{"formula": "4H-SiC (000-1) with a Mg2Au overlayer", "xc": "r2SCAN with HSE06 band edges", "remark": "this method failed its lab check", "electron barrier [eV]": 1.14, "hole barrier [eV]": 1.99}
{"formula": "NiAl (110) coating on YB6 (111) (calcium hexaboride type)", "xc": "r2SCAN+rVV10", "work of separation [J/m²]": 1.94, "work of adhesion (at most twice the metal's surface energy) [J/m²]": 1.94, "contact angle [degrees]": 92, "spacing [Å]": 1.66}
{"formula": "BiI3/PtSeTe heterobilayer", "xc": "r2SCAN+rVV10 with HSE06 band edges", "remark": "this method failed a lab check: barrier for holes", "hole barrier from the lower sheet into the upper [eV]": 1.944}
{"formula": "orthorhombic Ag3Sn (100) on top of hexagonal MoTe2 (0001)", "xc": "r2SCAN+rVV10 with HSE06 band edges", "remark": "this method failed a lab check: a barrier's change between two metals on one substrate", "electron barrier [eV]": 0.25, "hole barrier [eV]": 0.96}